Computed values

At the DFT (r2SCAN) level, the (111) surface of YThB5 (C2/c) shows a work function Φ of 3.0 eV.